Calculated properties

formula  system  theory  remark  largest depth attained by F along the inward normal from the uppermost host atom (negative above it) [Å]  r_min(projectile–Hf) over the trajectory [Å]  r_min(projectile–O) over the trajectory [Å]
bare monoclinic HfO2(-111)  one impact of a neutral 25 eV F atom, incident along the normal, aimed at a point 0.1 Å from the highest Hf atom, on a line that passes 1.69 Å from O at the top and 0.10 Å from Hf 0.9 Å below the top, slab at 0 K  r²SCAN molecular dynamics  the pseudopotentials make the closest collision's repulsion too high; one trajectory, not a mean  -0.31  1.23  1.77